First-principles data

A complex of F replacing O and a vacancy on the La sublattice in hexagonal lanthana (space group No. 164) (most stable geometry for each charge state) was studied in DD-r2SCAN (remark: not checked against measurements), where its relaxation volume (charge -3, Fermi level at the valence band top) equals 8.8 Å³ and its relaxation volume (charge -3, Fermi level at the conduction band bottom) equals 7.3 Å³.
Bis(cyclopentadienyl)cobalt adsorbed on bare Ru(0001) surface (supercell area 1.01 nm², p_gas = 10 Pa) was studied in transition-state theory on optB88-vdW//r2SCAN+rVV10 (remark: not checked against measurements), where its log10 of the equilibrium fractional coverage by the intact molecule, ignoring reactions (250 °C) equals 0.0.
A Cl atom (bonded to Ta) of intact adsorbed TaCl5 on bare Rh(111) (coverage 1.01 per nm²) was studied in r2SCAN ΔSCF on r2SCAN+rVV10 geometries (remark: its lab check passed, but had no case like this; a charge-transfer final state, so the main line may lie higher), where its core-level Cl 2p3/2 binding energy (from the Fermi level, calibrated to one measured line) equals 197.74 eV.
An O atom (bonded to 1 Ga and 2 Zn; 3.47 Å from the defect) at an O vacancy (charge 0; the missing O was bonded to 1 In and 3 Zn; nearest metals In at 1.5 Å, Zn at 1.8 Å, Zn at 1.9 Å, Zn at 2.6 Å and Zn at 3.0 Å) in amorphous In-Ga-Zn oxide (In:Ga:Zn = 5:1:6) was studied in HSE06 on r2SCAN geometries (remark: such values missed their lab check; a learned potential made the glass), where its quadrupole coupling C_Q of ¹⁷O equals -3.28 MHz.